Calculated properties

[PET-MAD-S 1.6 (machine-learned potential)] Cs2SnGeBr6 [P4/mmm] (remark: without LO-TO splitting): highest Γ-point phonon frequency = 157 cm^-1
[r2SCAN+D3(BJ)] CdIn4As4S [R3m] (remark: doubtful: it includes the strain energy of another functional's geometry): E_form = -0.45 eV per atom
[r2SCAN meta-GGA] SnPb5Si2 [P3m1], external pressure of 6 GPa: V/N = 30.9 A^3/atom
[DFT (PBE)] BAlAs2 [P3m1]: V/N = 18.6 A^3/atom
[MACE-MPA-0 (machine-learned potential)] B5AlP4As2 [Cm]: lowest zone-centre optic mode frequency (negative when imaginary) = 129.8 cm^-1
[HSE06@PBE] t-hafnium oxide: calculated electronic band gap = 6.55 eV; vs measured: HfO2 (monoclinic, P21/c): band gap 5.7 eV
[revPBE] TiPtPd2Si4 [Pm], external pressure of 10 GPa: V/N = 14.4 A^3/atom
[PBE+U] Co2BiAsO6 [Cmcm]: E_form = -1.56 eV per atom
[WC] Tl2Cd2Cl3I3 [P-4m2]: conduction-band effective mass = 0.38 m₀
[MACE-MPA-0 (machine-learned potential)] SrAlGe [P-6m2] (remark: without LO-TO splitting): highest Γ-point phonon frequency = 306 cm^-1
[DFT (PBE)] GdHgCd [P63/mmc] (remark: doubtful): DOS within ~0.2 eV of E_F = 0.901 states/eV per atom, degree of spin polarisation around E_F = -13.23 %
[r2SCAN meta-GGA] KLaHf2O6 [Pmm2]: E_form = -3.54 eV per atom
[SevenNet-l3i5 (machine-learned potential)] Sc3P2 [P4/m], (001) biaxial strain, ε = -0.5%: strain energy E_s = 0.496 meV per atom, mean in-plane stress σ_∥ (positive = tensile) = -0.845 GPa
[DFT (PBE)] YCdSn2 [Amm2]: DOS within ~0.2 eV of E_F = 0.587 states/eV per atom, mean Fermi velocity ⟨v_F⟩ = 5.104 10⁵ m/s
[MACE-MPA-0 (machine-learned potential)] CaPbNb2O6 [Amm2] (remark: without LO-TO splitting): highest Γ-point phonon frequency = 541 cm^-1
[r2SCAN meta-GGA] MgNi6O8 [P-1]: maximum atom-resolved spin moment = 0.590 μB
[PBE0] AgBiV4O12 [P-1], external pressure of 5 GPa: calculated electronic band gap = 2.48 eV
[DFT (PBE)] Ba2SrZr3O9 [Cmmm]: calculated lowest direct band-gap energy E_dir = 3.467 eV
[PBE+D3(BJ)] 1T-PtSe2 [P-3m1]: DOS within ~0.2 eV of E_F = 0.242 states/eV per atom
[MS2] thallium lead iodide [Pm-3m]: lowest zone-centre optic mode frequency (negative when imaginary) = -40.02 cm^-1
[PW91] Sr2GaNbO6 [P4/mmm], shear strain of +3.6% between the [100] and [001] directions: strain energy E_s = 4.411 meV per atom, σ_shear = 3.017 GPa
[r2SCAN meta-GGA] Li3Mn2CoO6 [P1]: maximum atom-resolved spin moment = 3.690 μB
[DFT (PBE)] ZnSiS3 [R3c], uniaxial ε_[0001] = +2%, ε_⊥ = 0: average nearest-neighbor distance = 2.293 Å, shortest center-to-vertex distance in the Si coordination polyhedron = 2.257 Å, longest Si–neighbour distance in the first coordination sphere = 2.550 Å
[r2SCAN meta-GGA] HZO [P-4m2]: E_form = -3.74 eV per atom